Calculated properties

Crystal	Space group	Method	Result
Cu2KS3(100) surface	P2_1/c	DFT (r2SCAN)	IP 3.12 eV
TlSb(PO4)2	P-3	DFT (r2SCAN)	high-frequency dielectric constant ε∞ (r2SCAN) 3.08